First-principles data

Crystal & Space group & Method & Result \\
\hline
orthorhombic ordered Na$_{0.5}$Li$_{0.5}$Br & Pmc2$_{1}$ & DFT (r2SCAN) & maximum thickness-mode coupling k_t² for longitudinal bulk acoustic waves 14.4 %; maximum longitudinal piezoelectric coefficient d$_{33}$ 61.9 pC/N; e$_{33}$,max 0.38 C m⁻²; highest longitudinal piezoelectric g constant 849.8 mV m/N; hydrostatic charge constant (d$_{h}$) 2.6 pC/N; maximum shear piezoelectric coefficient 81.7 pC/N \\
hexagonal SnAgSm$_{3}$S$_{7}$ & P6$_{3}$ & DFT (r2SCAN) & maximum thickness-mode coupling k_t² for longitudinal bulk acoustic waves 18.1 %; maximum longitudinal piezoelectric coefficient d$_{33}$ 70.2 pC/N; e$_{33}$,max 1.36 C m⁻²; maximum e$_{31}$,f 1.42 C m⁻²; highest longitudinal piezoelectric g constant 294.4 mV m/N; maximum energy harvesting figure of merit e$_{31}$,f²/ε 11.4 GPa \\
monoclinic Zn$_{2}$NH$_{2}$F$_{3}$ & Cm & r²SCAN+rVV10 & maximum thickness-mode coupling k_t² for longitudinal bulk acoustic waves 11.4 %; maximum longitudinal piezoelectric coefficient d$_{33}$ 28.9 pC/N; e$_{33}$,max 0.59 C m⁻²; maximum e$_{31}$,f 0.58 C m⁻²; highest longitudinal piezoelectric g constant 477.5 mV m/N; maximum energy harvesting figure of merit e$_{31}$,f²/ε 6.4 GPa \\
tetragonal SrLi$_{2}$SiS$_{4}$ & I-42m & DFT (r2SCAN) & maximum thickness-mode coupling k_t² for longitudinal bulk acoustic waves 0.7 %; maximum longitudinal piezoelectric coefficient d$_{33}$ 3.5 pC/N; e$_{33}$,max 0.21 C m⁻²; maximum e$_{31}$,f 0.45 C m⁻²; highest longitudinal piezoelectric g constant 43.9 mV m/N; maximum energy harvesting figure of merit e$_{31}$,f²/ε 2.4 GPa \\
triclinic VO$_{2}$F & P1 & DFT (r2SCAN) & maximum thickness-mode coupling k_t² for longitudinal bulk acoustic waves 53.1 %; maximum longitudinal piezoelectric coefficient d$_{33}$ 54.1 pC/N; e$_{33}$,max 2.11 C m⁻²; highest longitudinal piezoelectric g constant 326.5 mV m/N; hydrostatic charge constant (d$_{h}$) 38.0 pC/N; maximum shear piezoelectric coefficient 78.0 pC/N \\
triclinic ordered Zr$_{0.75}$Ti$_{0.25}$O$_{2}$ & P1 & DFT (r2SCAN) & maximum thickness-mode coupling k_t² for longitudinal bulk acoustic waves 3.7 %; maximum longitudinal piezoelectric coefficient d$_{33}$ 8.8 pC/N; e$_{33}$,max 1.60 C m⁻²; maximum e$_{31}$,f 1.61 C m⁻²; highest longitudinal piezoelectric g constant 38.3 mV m/N; maximum energy harvesting figure of merit e$_{31}$,f²/ε 11.4 GPa \\
monoclinic CaI$_{2}$O$_{6}$ & P2$_{1}$ & DFT (r2SCAN) & maximum thickness-mode coupling k_t² for longitudinal bulk acoustic waves 37.8 %; maximum longitudinal piezoelectric coefficient d$_{33}$ 65.3 pC/N; e$_{33}$,max 0.94 C m⁻²; highest longitudinal piezoelectric g constant 758.1 mV m/N; hydrostatic charge constant (d$_{h}$) 51.1 pC/N; maximum shear piezoelectric coefficient 52.4 pC/N \\
rhombohedral MgCs$_{4}$Ge$_{3}$Cl$_{12}$ & R3m & r²SCAN+rVV10 & maximum thickness-mode coupling k_t² for longitudinal bulk acoustic waves 20.9 %; maximum longitudinal piezoelectric coefficient d$_{33}$ 40.3 pC/N; e$_{33}$,max 1.62 C m⁻²; maximum e$_{31}$,f 0.56 C m⁻²; highest longitudinal piezoelectric g constant 133.0 mV m/N; maximum energy harvesting figure of merit e$_{31}$,f²/ε 1.1 GPa \\
AgZnPO4 & I-4 & DFT (r2SCAN) & maximum thickness-mode coupling k_t² for longitudinal bulk acoustic waves 7.8 %; maximum longitudinal piezoelectric coefficient d$_{33}$ 17.9 pC/N; e$_{33}$,max 0.69 C m⁻²; highest longitudinal piezoelectric g constant 217.0 mV m/N; hydrostatic charge constant (d$_{h}$) 0.0 pC/N; maximum shear piezoelectric coefficient 56.7 pC/N \\
triclinic ordered Na$_{0.5}$Li$_{1.5}$ZnCl$_{4}$ & P1 & r²SCAN+rVV10 & maximum thickness-mode coupling k_t² for longitudinal bulk acoustic waves 14.1 %; maximum longitudinal piezoelectric coefficient d$_{33}$ 32.4 pC/N; e$_{33}$,max 0.39 C m⁻²; maximum e$_{31}$,f 0.38 C m⁻²; highest longitudinal piezoelectric g constant 547.4 mV m/N; maximum energy harvesting figure of merit e$_{31}$,f²/ε 3.0 GPa \\
monoclinic NbBaSbO$_{6}$ & Pc & DFT (r2SCAN) & maximum thickness-mode coupling k_t² for longitudinal bulk acoustic waves 23.8 %; maximum longitudinal piezoelectric coefficient d$_{33}$ 23.8 pC/N; e$_{33}$,max 4.97 C m⁻²; maximum e$_{31}$,f 2.16 C m⁻²; highest longitudinal piezoelectric g constant 79.2 mV m/N; maximum energy harvesting figure of merit e$_{31}$,f²/ε 21.9 GPa \\
rhombohedral ordered Na$_{0.5}$Li$_{0.5}$TaO$_{2}$ & R3m & DFT (r2SCAN) & maximum thickness-mode coupling k_t² for longitudinal bulk acoustic waves 2.3 %; maximum longitudinal piezoelectric coefficient d$_{33}$ 8.7 pC/N; e$_{33}$,max 0.89 C m⁻²; maximum e$_{31}$,f 1.11 C m⁻²; highest longitudinal piezoelectric g constant 74.2 mV m/N; maximum energy harvesting figure of merit e$_{31}$,f²/ε 9.7 GPa \\